Al$_2$Pt$_2$Lu in P4/nmm, no. 129, constrained to the LaPt$_2$Al$_2$ lattice by GGA-PBEsol (remark: doubtful) → mean density of states in a window of roughly ±0.2 eV centred on E$_F$ 0.658 states/eV per atom
CuAgSe$_6$ in C2/m, no. 12 by rev-vdW-DF2 → mean density of states in a window of roughly ±0.2 eV centred on E$_F$ 0.357 states/eV per atom
Ni$_2$PtRh$_2$Co$_3$ in Cm, no. 8 by r²SCAN → mean density of states in a window of roughly ±0.2 eV centred on E$_F$ 0.877 states/eV per atom, spin polarization ratio near the Fermi energy -62.89 %, largest local magnetic moment (spin contribution) 2.133 Bohr magnetons
elemental iron in Fm$\bar{3}$m, no. 225, uniaxially strained by +0.5% along [111] by PBEsol+SOC → mean density of states in a window of roughly ±0.2 eV centred on E$_F$ 1.647 states/eV per atom, largest orbital moment magnitude on any atom 0.010 Bohr magnetons